{"compound": "V_O + 2 H near the a-ZrO2/a-Al2O3 interface", "system": "at a depth of 0.1 Å in amorphous Al2O3 from interface 1", "method": "r2SCAN meta-GGA", "remark": "one site in one model; a metastable level in HSE06; a nearby site is lower; a lower state of another sort isn't counted; the same calculation in HSE06 missed its lab check", "Et − Ev (+2/+1), a-ZrO2 [eV]": 3.42}